DFT results

| Formula | Space group | Case | Theory | Result |
|---|---|---|---|---|
| Ta$_{3}$Mo$_{3}$N$_{4}$ | P4mm, tetragonal | +2.25% [001]/[110] shear strain | DFT-PBEsol | mean distance to the nearest neighbour 2.154 Å; shortest distance from Mo to its first shell of neighbours 2.118 Å; longest distance from Mo to its first shell of neighbours 2.225 Å |
| ZnMn$_{3}$O$_{7}$ | R-3, rhombohedral | +2% (0001) biaxial strain, out-of-plane dimension fixed | DFT-PBEsol | mean distance to the nearest neighbour 1.893 Å; shortest distance from O to its first shell of neighbours 1.863 Å; longest distance from O to its first shell of neighbours 1.989 Å |